Computed values

MoW$_{2}$VSi$_{8}$ (space group P2/m, No. 10) (+2% biaxial strain in the (010) plane, other dimensions held) was studied in DFT-r2SCAN, where its density of states N(E) averaged over approximately E$_{F}$ ± 0.4 eV equals 0.247 states/eV per atom, its strain energy per atom equals 18.49 meV atom⁻¹ and its average in-plane normal stress (+ tensile, − compressive) equals 10.63 GPa.
MoW$_{2}$NbSe$_{8}$ (space group Pmm2, No. 25) (-1.2% uniaxial strain along [001]) was studied in MS2 (remark: doubtful: the average over energy may be far from the value at the Fermi level itself, and can even change the other way), where its density of states N(E) averaged over approximately E$_{F}$ ± 0.4 eV equals 0.260 states/eV per atom.
Within PBE+D3(BJ), WTaS$_{4}$ (space group Cm, No. 8) (+3.6% uniaxial strain along [100], other dimensions held) (remark: doubtful: the average over energy may be far from the value at the Fermi level itself, and can even change the other way) is found to have a density of states N(E) averaged over approximately E$_{F}$ ± 0.4 eV of 0.322 states/eV per atom.
Within DFT-r2SCAN, WNbSe$_{4}$ (space group C2/m, No. 12) (remark: doubtful) is found to have a density of states N(E) averaged over approximately E$_{F}$ ± 0.4 eV of 0.427 states/eV per atom.